{"compound": "third intermediate in the aqueous cleavage of the Si-N bond of Si(NH2)3-N(CH3)SiH3 (a cluster model of SiCN) by HF", "system": "3 further explicit waters, etchant at 1 mol/L, associative path; at this point: adduct", "method": "ωB97M-V/SMD//B3LYP-D4", "Si-N Wiberg bond order (bond to the leaving group)": 0.36, "central Si atomic charge (IAO) [e]": 1.76, "IAO charge on the leaving N [e]": -0.80, "Wiberg bond order (WBO) of the new silicon–fluorine bond": 0.49}
{"compound": "TS1 for H₃PO₄-assisted Si–N hydrolysis of Si(NHSiH₃)₂F-NHSiH₃ (Si3N4 cluster model) in water", "system": "3 further explicit waters, etchant at 1 mol/L, associative path; at this point: Si-O forms", "method": "ωB97M-V/SMD//B3LYP-D4", "remark": "the vibrations don't confirm a saddle", "Si-N Wiberg bond order (bond to the leaving group)": 0.77, "central Si atomic charge (IAO) [e]": 1.83, "IAO charge on the leaving N [e]": -1.18, "WBI of the forming Si–O bond": 0.08}
{"compound": "first intermediate in the aqueous cleavage of the Si-N bond of SiF2-NH in the ring SiF2NH(SiH2NH)2 (a cluster model of silicon nitride) by HF2⁻", "system": "3 further explicit waters, etchant at 1 mol/L, associative path; at this point: adduct", "method": "ωB97M-V/SMD//B3LYP-D4", "Si-N Wiberg bond order (bond to the leaving group)": 0.69, "central Si atomic charge (IAO) [e]": 1.90, "IAO charge on the leaving N [e]": -1.17}
{"compound": "TS1 for H₃PO₄-assisted Si–N hydrolysis of Si(NH₂)(OH)₂-N(SiH₃)₂ (Si3N4 cluster model) in water", "system": "3 further explicit waters, etchant at 1 mol/L, associative path; at this point: Si-O forms", "method": "ωB97M-V/SMD//B3LYP-D4", "Si-N Wiberg bond order (bond to the leaving group)": 0.76, "central Si atomic charge (IAO) [e]": 1.84, "IAO charge on the leaving N [e]": -1.34, "WBI of the forming Si–O bond": 0.17}
{"compound": "the fourth transition state in the aqueous cleavage of the Si-N bond of Si(NHSiH3)F2-NHSiH3 (a cluster model of silicon nitride) by HF with H3O⁺", "system": "3 further explicit waters, etchant at 1 mol/L, its parts already together, associative path; at this point: Si-O forms", "method": "ωB97M-V/SMD//B3LYP-D4", "Si-N Wiberg bond order (bond to the leaving group)": 0.54, "central Si atomic charge (IAO) [e]": 1.98, "IAO charge on the leaving N [e]": -0.95, "WBI of the forming Si–O bond": 0.05}
{"compound": "intermediate in the aqueous cleavage of the Si-N bond of Si(OH)3-N(SiH3)2 (a cluster model of silicon nitride) by H3PO4", "system": "3 further explicit waters, etchant at 1 mol/L, associative path; at this point: adduct", "method": "ωB97M-V/SMD//B3LYP-D4", "Si-N Wiberg bond order (bond to the leaving group)": 0.34, "central Si atomic charge (IAO) [e]": 1.86, "IAO charge on the leaving N [e]": -1.11}
{"compound": "silicon nitride cluster model Si(NH₂)₂F-NHSiH₃ in the second intermediate state of its Si–N bond-breaking reaction with H₃PO₄ in water", "system": "4 further explicit waters, etchant at 1 mol/L, associative path; at this point: adduct", "method": "ωB97M-V/SMD//B3LYP-D4", "Si-N Wiberg bond order (bond to the leaving group)": 0.81, "central Si atomic charge (IAO) [e]": 1.85, "IAO charge on the leaving N [e]": -1.19, "Wiberg bond order (WBO) of the new silicon–oxygen bond": 0.66}
{"compound": "silicon nitride cluster model Si(NH₂)₃-NHSiF₃ in the second intermediate state of its Si–N bond-breaking reaction with HF in water", "system": "3 further explicit waters, etchant at 1 mol/L, associative path; at this point: adduct", "method": "ωB97M-V/SMD//B3LYP-D4", "Si-N Wiberg bond order (bond to the leaving group)": 0.72, "central Si atomic charge (IAO) [e]": 1.80, "IAO charge on the leaving N [e]": -1.22, "Wiberg bond order (WBO) of the new silicon–fluorine bond": 0.47}
{"compound": "first TS of Si-N bond scission by the NH₂O⁻ ion in aqueous solution (Si(OH)₃-NH₂ cluster model of silicon nitride)", "system": "3 further explicit waters, etchant at 1 mol/L, associative path; at this point: Si-O forms", "method": "ωB97M-V/SMD//B3LYP-D4", "Si-N Wiberg bond order (bond to the leaving group)": 0.75, "central Si atomic charge (IAO) [e]": 1.85, "IAO charge on the leaving N [e]": -1.03, "WBI of the forming Si–O bond": 0.20}
{"compound": "TS1 of Si-N scission by HCl(aq) (silicon nitride modeled as the cluster SiF₃-NHSiH₃)", "system": "3 further explicit waters, etchant at 1 mol/L, its parts already together, associative path; at this point: Si-O forms", "method": "ωB97M-V/SMD//B3LYP-D4", "Si-N Wiberg bond order (bond to the leaving group)": 0.84, "central Si atomic charge (IAO) [e]": 2.02, "IAO charge on the leaving N [e]": -1.20, "WBI of the forming Si–O bond": 0.20}
{"compound": "the second transition state in the aqueous cleavage of the Si-N bond of Si(NHSiH3)(OH)2-NHSiH3 (a cluster model of silicon nitride) by H3PO4", "system": "3 further explicit waters, etchant at 1 mol/L, associative path; at this point: Si-N breaks", "method": "ωB97M-V/SMD//B3LYP-D4", "Si-N Wiberg bond order (bond to the leaving group)": 0.14, "central Si atomic charge (IAO) [e]": 1.84, "IAO charge on the leaving N [e]": -0.99}
{"compound": "fourth intermediate in the aqueous cleavage of the Si-N bond of Si(NH2)F2-N(SiH3)2 (a cluster model of silicon nitride) by OH⁻", "system": "3 further explicit waters, etchant at 1 mol/L, associative path; at this point: adduct", "method": "ωB97M-V/SMD//B3LYP-D4", "Si-N Wiberg bond order (bond to the leaving group)": 0.38, "central Si atomic charge (IAO) [e]": 1.86, "IAO charge on the leaving N [e]": -1.13}
{"compound": "third transition state in the aqueous cleavage of the Si-N bond of Si(SiH3)(NH2)2-NHSiH3 (a cluster model of silicon-rich nitride) by HF2⁻", "system": "3 further explicit waters, etchant at 1 mol/L, associative path; at this point: H transfer", "method": "ωB97M-V/SMD//B3LYP-D4", "Si-N Wiberg bond order (bond to the leaving group)": 0.50, "central Si atomic charge (IAO) [e]": 1.51, "IAO charge on the leaving N [e]": -1.03}
{"compound": "second intermediate in the aqueous cleavage of the Si-N bond of Si(NH2)3-NHSiH3 (a cluster model of silicon nitride) by H3PO4 with H3O⁺", "system": "3 further explicit waters, etchant at 1 mol/L, its parts already together, associative path; at this point: adduct", "method": "ωB97M-V/SMD//B3LYP-D4", "Si-N Wiberg bond order (bond to the leaving group)": 0.86, "central Si atomic charge (IAO) [e]": 1.77, "IAO charge on the leaving N [e]": -1.17, "Wiberg bond order (WBO) of the new silicon–oxygen bond": 0.69}
{"compound": "Si(NH₂)₃-NH₂ cluster model of silicon nitride at the second transition state of NH₃-mediated Si–N bond hydrolysis in water", "system": "3 further explicit waters, etchant at 1 mol/L, associative path; at this point: H transfer", "method": "ωB97M-V/SMD//B3LYP-D4", "Si-N Wiberg bond order (bond to the leaving group)": 0.59, "central Si atomic charge (IAO) [e]": 1.71, "IAO charge on the leaving N [e]": -0.99}
{"compound": "fifth intermediate in the aqueous cleavage of the Si-N bond of Si(NH2)2(OH)-N(SiH3)2 (a cluster model of silicon nitride) by HF with H3O⁺", "system": "3 further explicit waters, etchant at 1 mol/L, its parts already together, associative path; at this point: adduct", "method": "ωB97M-V/SMD//B3LYP-D4", "Si-N Wiberg bond order (bond to the leaving group)": 0.44, "central Si atomic charge (IAO) [e]": 1.80, "IAO charge on the leaving N [e]": -1.09, "Wiberg bond order (WBO) of the new silicon–fluorine bond": 0.49}